Compound & Symmetry & Theory & Bulk modulus K [GPa] \\
\hline
Zn$_{2}$Ag$_{4}$Y & I4/mmm, #139 & PBEsol & 102 \\
RhLa$_{2}$Se & R-3m, #166 & MACE-MPA-0 (machine-learned potential) & 58 \\
ScLi$_{2}$BO$_{4}$ & I-4, #82 & PBEsol & 101 \\
Cd4SnS3Se2 & Imm2 & PBEsol & 73 \\
InW$_{3}$ & Pm-3n, #223 & HSE06 & 260 \\
CuNiCoTa & Pmmm, #47 & PET-OMat-S (machine-learned potential) & 199 \\
AlPd$_{2}$Pt & P4/mmm, #123 & rev-vdW-DF2 & 194 \\
Mg3NBi & Pm-3m & PET-MAD-S 1.6 (machine-learned potential) & 71 \\
CaLiP & P-6m2, #187 & PBEsol & 50 \\
Zn$_{3}$Ca$_{2}$Si & R-3m, #166 & PBEsol & 62 \\
CdSnAsSb & I212121 & PET-OMAD-S (machine-learned potential) & 45 \\
Pb$_{2}$CsRbAs$_{2}$ & C2/m, #12 & LDA & 30 \\